Calculated properties

| compound | functional | remark | result |
|---|---|---|---|
| amorphous Si62H38 at 1.868 g/cm³ | r2SCAN+rVV10 | a learned potential made the glass | vibrational specific heat (harmonic, T = 100 K) 0.336 J g⁻¹ K⁻¹; vibrational specific heat (harmonic, T = 150 K) 0.520 J g⁻¹ K⁻¹; vibrational specific heat (harmonic, T = 200 K) 0.675 J g⁻¹ K⁻¹; vibrational specific heat (harmonic, T = 250 K) 0.797 J g⁻¹ K⁻¹; vibrational specific heat (harmonic, T = 300 K) 0.888 J g⁻¹ K⁻¹; vibrational specific heat (harmonic, T = 400 K) 1.01 J g⁻¹ K⁻¹ |
| Si<sub>29</sub>Te<sub>39</sub>S<sub>32</sub> glass | r2SCAN+rVV10 | a learned potential made the glass | vibrational specific heat (harmonic, T = 100 K) 0.204 J g⁻¹ K⁻¹; vibrational specific heat (harmonic, T = 150 K) 0.253 J g⁻¹ K⁻¹; vibrational specific heat (harmonic, T = 200 K) 0.285 J g⁻¹ K⁻¹; vibrational specific heat (harmonic, T = 250 K) 0.307 J g⁻¹ K⁻¹; vibrational specific heat (harmonic, T = 300 K) 0.321 J g⁻¹ K⁻¹; vibrational specific heat (harmonic, T = 400 K) 0.339 J g⁻¹ K⁻¹ |
| As<sub>22</sub>Te<sub>49</sub>S<sub>29</sub> glass | r2SCAN+rVV10 | a learned potential made the glass | vibrational specific heat (harmonic, T = 500 K) 0.277 J g⁻¹ K⁻¹; vibrational specific heat (harmonic, T = 600 K) 0.278 J g⁻¹ K⁻¹ |
| Si<sub>46</sub>H<sub>27</sub>C<sub>14</sub>N<sub>13</sub> glass (2.032 g/cm3) | r2SCAN+rVV10 | a learned potential made the glass | vibrational specific heat (harmonic, T = 100 K) 0.257 J g⁻¹ K⁻¹; vibrational specific heat (harmonic, T = 150 K) 0.433 J g⁻¹ K⁻¹; vibrational specific heat (harmonic, T = 200 K) 0.589 J g⁻¹ K⁻¹; vibrational specific heat (harmonic, T = 250 K) 0.722 J g⁻¹ K⁻¹; vibrational specific heat (harmonic, T = 300 K) 0.832 J g⁻¹ K⁻¹; vibrational specific heat (harmonic, T = 400 K) 0.993 J g⁻¹ K⁻¹ |
| 49.6Ta<sub>2</sub>O<sub>5</sub>–21.4Bi<sub>2</sub>O<sub>3</sub>–15.4ZnO–13.7TiO<sub>2</sub> glass (mol%) | r2SCAN+rVV10 | a learned potential made the glass | vibrational specific heat (harmonic, T = 500 K) 0.341 J g⁻¹ K⁻¹; vibrational specific heat (harmonic, T = 600 K) 0.353 J g⁻¹ K⁻¹ |
| Si<sub>50</sub>As<sub>20</sub>Te<sub>30</sub> glass | r2SCAN+rVV10 | a learned potential made the glass | vibrational specific heat (harmonic, T = 100 K) 0.199 J g⁻¹ K⁻¹; vibrational specific heat (harmonic, T = 150 K) 0.255 J g⁻¹ K⁻¹; vibrational specific heat (harmonic, T = 200 K) 0.291 J g⁻¹ K⁻¹; vibrational specific heat (harmonic, T = 250 K) 0.314 J g⁻¹ K⁻¹; vibrational specific heat (harmonic, T = 300 K) 0.329 J g⁻¹ K⁻¹; vibrational specific heat (harmonic, T = 400 K) 0.345 J g⁻¹ K⁻¹ |
| amorphous Zr54Hf46 oxide | r2SCAN+rVV10 | a learned potential made the glass | vibrational specific heat (harmonic, T = 500 K) 0.410 J g⁻¹ K⁻¹; vibrational specific heat (harmonic, T = 600 K) 0.423 J g⁻¹ K⁻¹ |
| glassy Fe<sub>68</sub>B<sub>32</sub> | DFT-r2SCAN | a learned potential made the glass | vibrational specific heat (harmonic, T = 500 K) 0.555 J g⁻¹ K⁻¹; vibrational specific heat (harmonic, T = 600 K) 0.568 J g⁻¹ K⁻¹ |
| W<sub>79</sub>N<sub>21</sub> glass | DFT-r2SCAN | a learned potential made the glass; some cells are partly ordered | vibrational specific heat (harmonic, T = 100 K) 0.0976 J g⁻¹ K⁻¹; vibrational specific heat (harmonic, T = 150 K) 0.120 J g⁻¹ K⁻¹; vibrational specific heat (harmonic, T = 200 K) 0.134 J g⁻¹ K⁻¹; vibrational specific heat (harmonic, T = 250 K) 0.142 J g⁻¹ K⁻¹; vibrational specific heat (harmonic, T = 300 K) 0.148 J g⁻¹ K⁻¹; vibrational specific heat (harmonic, T = 400 K) 0.156 J g⁻¹ K⁻¹ |
| 78.8ZnO–21.2Ga<sub>2</sub>O<sub>3</sub> glass (mol%) | r2SCAN+rVV10 | a learned potential made the glass | vibrational specific heat (harmonic, T = 100 K) 0.230 J g⁻¹ K⁻¹; vibrational specific heat (harmonic, T = 150 K) 0.326 J g⁻¹ K⁻¹; vibrational specific heat (harmonic, T = 200 K) 0.400 J g⁻¹ K⁻¹; vibrational specific heat (harmonic, T = 250 K) 0.454 J g⁻¹ K⁻¹; vibrational specific heat (harmonic, T = 300 K) 0.494 J g⁻¹ K⁻¹; vibrational specific heat (harmonic, T = 400 K) 0.544 J g⁻¹ K⁻¹ |
| Ge<sub>5</sub>Se<sub>63</sub>Te<sub>32</sub> glass | r2SCAN+rVV10 | a learned potential made the glass | vibrational specific heat (harmonic, T = 500 K) 0.261 J g⁻¹ K⁻¹; vibrational specific heat (harmonic, T = 600 K) 0.262 J g⁻¹ K⁻¹ |
| Si<sub>0.58</sub>Ca<sub>0.37</sub>Al<sub>0.05</sub>O<sub>0.737</sub>N<sub>0.579</sub> glass | r2SCAN+rVV10 | a learned potential made the glass | vibrational specific heat (harmonic, T = 100 K) 0.253 J g⁻¹ K⁻¹; vibrational specific heat (harmonic, T = 150 K) 0.404 J g⁻¹ K⁻¹; vibrational specific heat (harmonic, T = 200 K) 0.528 J g⁻¹ K⁻¹; vibrational specific heat (harmonic, T = 250 K) 0.629 J g⁻¹ K⁻¹; vibrational specific heat (harmonic, T = 300 K) 0.711 J g⁻¹ K⁻¹; vibrational specific heat (harmonic, T = 400 K) 0.829 J g⁻¹ K⁻¹ |
| 61.3Ga<sub>2</sub>O<sub>3</sub>–27.4Al<sub>2</sub>O<sub>3</sub>–11.3SnO<sub>2</sub> glass (mol%) | r2SCAN+rVV10 | a learned potential made the glass | vibrational specific heat (harmonic, T = 100 K) 0.196 J g⁻¹ K⁻¹; vibrational specific heat (harmonic, T = 150 K) 0.309 J g⁻¹ K⁻¹; vibrational specific heat (harmonic, T = 200 K) 0.402 J g⁻¹ K⁻¹; vibrational specific heat (harmonic, T = 250 K) 0.475 J g⁻¹ K⁻¹; vibrational specific heat (harmonic, T = 300 K) 0.531 J g⁻¹ K⁻¹; vibrational specific heat (harmonic, T = 400 K) 0.604 J g⁻¹ K⁻¹ |
| 74SnO<sub>2</sub>–10.5Ga<sub>2</sub>O<sub>3</sub>–15.5ZnO glass (mol%) | r2SCAN+rVV10 | a learned potential made the glass | vibrational specific heat (harmonic, T = 100 K) 0.168 J g⁻¹ K⁻¹; vibrational specific heat (harmonic, T = 150 K) 0.250 J g⁻¹ K⁻¹; vibrational specific heat (harmonic, T = 200 K) 0.315 J g⁻¹ K⁻¹; vibrational specific heat (harmonic, T = 250 K) 0.364 J g⁻¹ K⁻¹; vibrational specific heat (harmonic, T = 300 K) 0.400 J g⁻¹ K⁻¹; vibrational specific heat (harmonic, T = 400 K) 0.446 J g⁻¹ K⁻¹ |
| amorphous Zr50Ti30Bi20 oxide | r2SCAN+rVV10 | a learned potential made the glass | vibrational specific heat (harmonic, T = 500 K) 0.493 J g⁻¹ K⁻¹; vibrational specific heat (harmonic, T = 600 K) 0.509 J g⁻¹ K⁻¹ |
| glassy Zr<sub>78</sub>P<sub>22</sub> | DFT-r2SCAN | a learned potential made the glass | vibrational specific heat (harmonic, T = 500 K) 0.312 J g⁻¹ K⁻¹; vibrational specific heat (harmonic, T = 600 K) 0.314 J g⁻¹ K⁻¹ |
| amorphous Fe66B24Si10 | DFT-r2SCAN | a learned potential made the glass | vibrational specific heat (harmonic, T = 100 K) 0.227 J g⁻¹ K⁻¹; vibrational specific heat (harmonic, T = 150 K) 0.340 J g⁻¹ K⁻¹; vibrational specific heat (harmonic, T = 200 K) 0.413 J g⁻¹ K⁻¹; vibrational specific heat (harmonic, T = 250 K) 0.460 J g⁻¹ K⁻¹; vibrational specific heat (harmonic, T = 300 K) 0.492 J g⁻¹ K⁻¹; vibrational specific heat (harmonic, T = 400 K) 0.529 J g⁻¹ K⁻¹ |
| Si<sub>49</sub>C<sub>40</sub>N<sub>11</sub> glass (2.613 g/cm3) | r2SCAN+rVV10 | a learned potential made the glass; the glass is under strong stress | vibrational specific heat (harmonic, T = 100 K) 0.171 J g⁻¹ K⁻¹; vibrational specific heat (harmonic, T = 150 K) 0.347 J g⁻¹ K⁻¹; vibrational specific heat (harmonic, T = 200 K) 0.513 J g⁻¹ K⁻¹; vibrational specific heat (harmonic, T = 250 K) 0.652 J g⁻¹ K⁻¹; vibrational specific heat (harmonic, T = 300 K) 0.763 J g⁻¹ K⁻¹; vibrational specific heat (harmonic, T = 400 K) 0.918 J g⁻¹ K⁻¹ |
| 56.7Al<sub>2</sub>O<sub>3</sub>–33.3HfO<sub>2</sub>–10Nb<sub>2</sub>O<sub>5</sub> glass (mol%) | r2SCAN+rVV10 | a learned potential made the glass | vibrational specific heat (harmonic, T = 500 K) 0.623 J g⁻¹ K⁻¹; vibrational specific heat (harmonic, T = 600 K) 0.653 J g⁻¹ K⁻¹ |
| Hf<sub>0.77</sub>Si<sub>0.23</sub>O<sub>1.24</sub>N<sub>0.507</sub> glass | r2SCAN+rVV10 | a learned potential made the glass | vibrational specific heat (harmonic, T = 500 K) 0.347 J g⁻¹ K⁻¹; vibrational specific heat (harmonic, T = 600 K) 0.361 J g⁻¹ K⁻¹ |
| 43.1ZnO–31.8SnO<sub>2</sub>–22.6ZrO<sub>2</sub>–2.6In<sub>2</sub>O<sub>3</sub> glass (mol%) | r2SCAN+rVV10 | a learned potential made the glass | vibrational specific heat (harmonic, T = 500 K) 0.501 J g⁻¹ K⁻¹; vibrational specific heat (harmonic, T = 600 K) 0.516 J g⁻¹ K⁻¹ |
| 34.4In<sub>2</sub>O<sub>3</sub>–21.9Ga<sub>2</sub>O<sub>3</sub>–43.8ZnO glass (mol%) | r2SCAN+rVV10 | a learned potential made the glass | vibrational specific heat (harmonic, T = 500 K) 0.485 J g⁻¹ K⁻¹; vibrational specific heat (harmonic, T = 600 K) 0.499 J g⁻¹ K⁻¹ |
| 60ZnO–20GeO<sub>2</sub>–20WO<sub>3</sub> glass (mol%) | r2SCAN+rVV10 | a learned potential made the glass | vibrational specific heat (harmonic, T = 100 K) 0.202 J g⁻¹ K⁻¹; vibrational specific heat (harmonic, T = 150 K) 0.283 J g⁻¹ K⁻¹; vibrational specific heat (harmonic, T = 200 K) 0.343 J g⁻¹ K⁻¹; vibrational specific heat (harmonic, T = 250 K) 0.388 J g⁻¹ K⁻¹; vibrational specific heat (harmonic, T = 300 K) 0.422 J g⁻¹ K⁻¹; vibrational specific heat (harmonic, T = 400 K) 0.467 J g⁻¹ K⁻¹ |
| glassy Zr<sub>77</sub>P<sub>23</sub> | DFT-r2SCAN | a learned potential made the glass | vibrational specific heat (harmonic, T = 100 K) 0.200 J g⁻¹ K⁻¹; vibrational specific heat (harmonic, T = 150 K) 0.252 J g⁻¹ K⁻¹; vibrational specific heat (harmonic, T = 200 K) 0.278 J g⁻¹ K⁻¹; vibrational specific heat (harmonic, T = 250 K) 0.293 J g⁻¹ K⁻¹; vibrational specific heat (harmonic, T = 300 K) 0.301 J g⁻¹ K⁻¹; vibrational specific heat (harmonic, T = 400 K) 0.310 J g⁻¹ K⁻¹ |